Simulation summary

| Crystal | Case | Theory | Remark | Result |
|---|---|---|---|---|
| amorphous indium gallium oxide with an atomic In:Ga ratio of 1:1 | metal atom (of those within 4 Å) whose 1s level changes most at interstitial H (charge +1) | r2SCAN | such values missed their lab check; a learned potential made the glass; some sites include a lasting rearrangement of the glass | ⁷¹Ga QCC magnitude (C_Q), avg. of 13 sites where the metal is Ga 17.2 MHz; lowest gallium-71 quadrupolar coupling magnitude C_Q across 13 sites where the atom is gallium 7.1 MHz; highest gallium-71 quadrupolar coupling magnitude C_Q across 13 sites where the atom is gallium 29.8 MHz; site-to-site variation (1σ) in the magnitude of the ⁷¹Ga nuclear quadrupole coupling constant C_Q among 13 gallium sites 6.2 MHz; mean ⁷¹Ga quadrupolar coupling strength C_Q (magnitude) over 8 sites bonded to 4 O 17.1 MHz; mean ⁷¹Ga quadrupolar coupling strength C_Q (magnitude) over 5 sites bonded to 5 O 17.3 MHz |
| amorphous form of Ga2O3 | nearest metal to an H on metal at an O vacancy holding two H (charge +2) | LAK on r2SCAN geometries | such values missed their lab check; a learned potential made the glass | ⁷¹Ga QCC magnitude (C_Q), avg. of 8 sites where the metal is Ga 16.4 MHz; lowest gallium-71 quadrupolar coupling magnitude C_Q across 8 sites where the atom is gallium 10.7 MHz; highest gallium-71 quadrupolar coupling magnitude C_Q across 8 sites where the atom is gallium 27.7 MHz; site-to-site variation (1σ) in the magnitude of the ⁷¹Ga nuclear quadrupole coupling constant C_Q among 8 gallium sites 5.8 MHz; mean absolute quadrupolar coupling constant C_Q (e²qQ/h) of ⁷¹Ga over the 4 sites with 3 O and 1 H neighbours 18.8 MHz; mean absolute quadrupolar coupling constant C_Q (e²qQ/h) of ⁷¹Ga over the 4 sites with 4 O and 1 H neighbours 13.9 MHz |
| amorphous gallium zinc oxide with an atomic Ga:Zn ratio of 2:1 | nearest metal to an H on metal at an O vacancy holding one H (charge -1; with two electrons trapped on metals) | HSE06 on r2SCAN geometries | such values missed their lab check; a learned potential made the glass; some sites may ionize in a larger cell; some sites include a lasting rearrangement of the glass | ⁷¹Ga QCC magnitude (C_Q), avg. of 20 sites where the metal is Ga 20.9 MHz; lowest gallium-71 quadrupolar coupling magnitude C_Q across 20 sites where the atom is gallium 7.8 MHz; highest gallium-71 quadrupolar coupling magnitude C_Q across 20 sites where the atom is gallium 40.4 MHz; site-to-site variation (1σ) in the magnitude of the ⁷¹Ga nuclear quadrupole coupling constant C_Q among 20 gallium sites 8.5 MHz; mean absolute quadrupolar coupling constant C_Q (e²qQ/h) of ⁷¹Ga over the 11 sites with 3 O and 1 H neighbours 21.7 MHz; mean absolute quadrupolar coupling constant C_Q (e²qQ/h) of ⁷¹Ga over the 9 sites with 4 O and 1 H neighbours 20.0 MHz |
| amorphous gallium zinc oxide with an atomic Ga:Zn ratio of 5:1 | nearest metal to an H on metal at an O vacancy holding two H (charge +2) | LAK on r2SCAN geometries | such values missed their lab check; a learned potential made the glass | ⁷¹Ga QCC magnitude (C_Q), avg. of 8 sites where the metal is Ga 19.9 MHz; lowest gallium-71 quadrupolar coupling magnitude C_Q across 8 sites where the atom is gallium 13.4 MHz; highest gallium-71 quadrupolar coupling magnitude C_Q across 8 sites where the atom is gallium 33.3 MHz; site-to-site variation (1σ) in the magnitude of the ⁷¹Ga nuclear quadrupole coupling constant C_Q among 8 gallium sites 7.2 MHz |
| amorphous gallium zinc oxide with an atomic Ga:Zn ratio of 1:5 | nearest metal to an H on metal at an O vacancy holding two H (charge +2) | LAK on r2SCAN geometries | such values missed their lab check; a learned potential made the glass; some sites include a lasting rearrangement of the glass | ⁷¹Ga QCC magnitude (C_Q), avg. of 4 sites where the metal is Ga 9.8 MHz; lowest gallium-71 quadrupolar coupling magnitude C_Q across 4 sites where the atom is gallium 7.3 MHz; highest gallium-71 quadrupolar coupling magnitude C_Q across 4 sites where the atom is gallium 13.5 MHz; site-to-site variation (1σ) in the magnitude of the ⁷¹Ga nuclear quadrupole coupling constant C_Q among 4 gallium sites 2.8 MHz |
| amorphous InGaZnO4 of low density (4.75 g/cm³) | metal with a share of the trapped electrons at interstitial H (charge -1; with two electrons trapped on metals) | LAK on r2SCAN geometries | such values missed their lab check; a learned potential made the glass; some sites may ionize in a larger cell; some sites aren't minima in HSE06; most sites include a lasting rearrangement of the glass; most sites are probably less stable than at charge +1 | ⁷¹Ga QCC magnitude (C_Q), avg. of 6 sites where the metal is Ga 20.8 MHz; lowest gallium-71 quadrupolar coupling magnitude C_Q across 6 sites where the atom is gallium 17.3 MHz; highest gallium-71 quadrupolar coupling magnitude C_Q across 6 sites where the atom is gallium 25.0 MHz; site-to-site variation (1σ) in the magnitude of the ⁷¹Ga nuclear quadrupole coupling constant C_Q among 6 gallium sites 3.2 MHz |
| a-InGaZnO (In:Ga:Zn = 2:1:2) | metal with a share of the trapped electrons at interstitial H (charge -1; with two electrons trapped on metals) | r2SCAN | such values missed their lab check; a learned potential made the glass; some sites may ionize in a larger cell; most sites include a lasting rearrangement of the glass; most sites are probably less stable than at charge +1 | ⁷¹Ga QCC magnitude (C_Q), avg. of 4 sites where the metal is Ga 15.2 MHz; lowest gallium-71 quadrupolar coupling magnitude C_Q across 4 sites where the atom is gallium 8.7 MHz; highest gallium-71 quadrupolar coupling magnitude C_Q across 4 sites where the atom is gallium 21.4 MHz; site-to-site variation (1σ) in the magnitude of the ⁷¹Ga nuclear quadrupole coupling constant C_Q among 4 gallium sites 6.3 MHz |
| amorphous In-Ga-Zn oxide (In:Ga:Zn = 1:4:1) | nearest metal to an H on metal at interstitial H (charge -1) | HSE06 on r2SCAN geometries | such values missed their lab check; a learned potential made the glass; some sites include a lasting rearrangement of the glass; most sites probably have a lower form | highest gallium-71 quadrupolar coupling magnitude C_Q across 21 sites where the atom is gallium 32.5 MHz; site-to-site variation (1σ) in the magnitude of the ⁷¹Ga nuclear quadrupole coupling constant C_Q among 21 gallium sites 6.5 MHz; mean absolute quadrupolar coupling constant C_Q (e²qQ/h) of ⁷¹Ga over the 7 sites with 3 O and 1 H neighbours 18.2 MHz; mean absolute quadrupolar coupling constant C_Q (e²qQ/h) of ⁷¹Ga over the 10 sites with 4 O and 1 H neighbours 21.1 MHz; mean absolute quadrupolar coupling constant C_Q (e²qQ/h) of ⁷¹Ga over the 4 sites with 5 O and 1 H neighbours 18.9 MHz |
| a-InGaZnO (In:Ga:Zn = 2:1:3) | metal with a share of the trapped electrons at an O vacancy holding one H (charge -1; with two electrons trapped on metals) | HSE06 on r2SCAN geometries | such values missed their lab check; a learned potential made the glass; most sites may ionize in a larger cell; some sites include a lasting rearrangement of the glass; most sites are probably less stable than at charge +1 | ⁷¹Ga QCC magnitude (C_Q), avg. of 6 sites where the metal is Ga 19.4 MHz; lowest gallium-71 quadrupolar coupling magnitude C_Q across 6 sites where the atom is gallium 15.2 MHz; highest gallium-71 quadrupolar coupling magnitude C_Q across 6 sites where the atom is gallium 26.4 MHz; site-to-site variation (1σ) in the magnitude of the ⁷¹Ga nuclear quadrupole coupling constant C_Q among 6 gallium sites 4.3 MHz |
| a-InGaZnO (In:Ga:Zn = 2:1:1) | nearest metal to an H on metal at an O vacancy holding one H (charge +1) | r2SCAN | such values missed their lab check; a learned potential made the glass | ⁷¹Ga QCC magnitude (C_Q), avg. of 8 sites where the metal is Ga 18.5 MHz; lowest gallium-71 quadrupolar coupling magnitude C_Q across 8 sites where the atom is gallium 6.0 MHz; highest gallium-71 quadrupolar coupling magnitude C_Q across 8 sites where the atom is gallium 26.8 MHz; site-to-site variation (1σ) in the magnitude of the ⁷¹Ga nuclear quadrupole coupling constant C_Q among 8 gallium sites 6.5 MHz |